Experiment gives AgCl (Fm-3m) an ionisation energy of 6 eV (photoemission threshold). When the (0 0 1) facet of B1 AgCl (film thickness 10.9 Å) is calculated with DFT (LDA), the ionization energy is 5.86 eV. We ran DFT-HSE06 on the (1 0 0) facet of orthorhombic AlGaSb₂ (Pmn2₁, no. 31) (film thickness 17.3 Å) and found that its ionization energy is 5.01 eV. When a (001)-oriented slab of As₂Mg (thickness t ≈ 8 Å) is calculated with DFT (LDA), the ionization energy is 4.68 eV. When the (101) surface of NaAlPo2 (I4/mcm) (5.3 Å film) is calculated with DFT-HSE06, the ionization energy is 5.04 eV. When the (0 1 0) facet of triclinic Mg₂Pb₂Se₃Te (P1, no. 1) (film thickness 8.3 Å) is calculated with MS1, the ionization energy is 4.89 eV. When the (1 0 0) facet of tetragonal S₂Te₃Zn₅ (I-4m2, no. 119) (film thickness 4.1 Å) is calculated with DFT-HSE06, the ionization energy is 5.63 eV. We ran HISS on the (11-20) facet of trigonal HgSeTeZn (P3m1, no. 156) (film thickness 6.4 Å) and found that its ionization energy is 6.12 eV. We ran vdW-DF3-opt2 on a sheet of kermesite (Sb2OS2) (P-1) (2 layers) and found that its ionization energy is 5.46 eV. When the (0 0 1) facet of monoclinic AgCsS₃Te (P2₁/c, no. 14) (film thickness 4.1 Å) is calculated with DFT-r2SCAN, the ionization energy is 4.46 eV. When the (11-20) facet of rhombohedral Al₂Ga₃P₃Sb₂ (R3m, no. 160) (film thickness 6.1 Å) is calculated with DFT-r2SCAN, the ionization energy is 5.31 eV. When the (11-20) facet of rhombohedral Ga₃InN₂Sb₂ (R3m, no. 160) (film thickness 9.5 Å) is calculated with DFT-HSE06, the ionization energy is 4.52 eV. When the (1 0 0) facet of orthorhombic As₂BaCaCd (Cmc2₁, no. 36) (film thickness 4.4 Å) is calculated with DFT-PBEsol, the ionization energy is 2.62 eV.